Simulation summary

Calculations on the (010) surface of Cd3SSeTe [Imm2] (8.9 Å film) with DFT (PBE) yield an electron affinity of 4.28 eV.
Calculations on the (110) surface of RuRh2Co2 [I4/mmm] (3.7 Å film) with DFT (PBEsol) yield a work function Φ of 5.01 eV.
Calculations on the (100) surface of titanium palladium silicide TiPdSi2 [Pmn21, No. 31] (3.9 Å thin film) with PW91 yield a work function Φ of 4.57 eV.
Calculations on MnP-type PtGe [Pnma] with optB88-vdW yield a DOS near E_F (about ±0.2 eV) of 0.254 states/eV per atom.
With HSEsol, we obtain for a film with its surfaces parallel to the (110) planes of gallium bismuthide (about 9 Å thick, with arsenic in place of the outermost bismuth) a calculated bandgap energy of 0.44 eV.
Calculations on the (110) surface of TaRuCoAl [P4mm] (6.6 Å film) with revPBE (remark: doubtful: it includes the strain energy of another functional's geometry) yield a surface energy γ of 1.84 J/m².
With r2SCAN meta-GGA, we obtain for the cesium niobium oxide Cs3NbO8 [I-42m, No. 121] a calculated widest band gap in the vicinity of the Fermi level of 3.378 eV and a calculated energy gap between occupied and unoccupied states of 3.378 eV.
Calculations on the (001) surface of rock salt aluminum nitride (6.1 Å thin film) with HSE06@PBE yield a valence band maximum below the vacuum level of 5.70 eV. As measured, AlN (P63mc) has an ionisation energy of 9.5 eV (air-exposed epitaxial film, unchanged after sputter and anneal, synchrotron ARUPS).